Simulation summary

LaLuV<sub>2</sub>O<sub>8</sub> (I-4m2, no. 119) / PET-MAD-S 1.6+D3(BJ) (machine-learned potential) / K<sub>0</sub> 120 GPa
Ca5As7P (Cm) / GGA-PBEsol / K<sub>0</sub> 49 GPa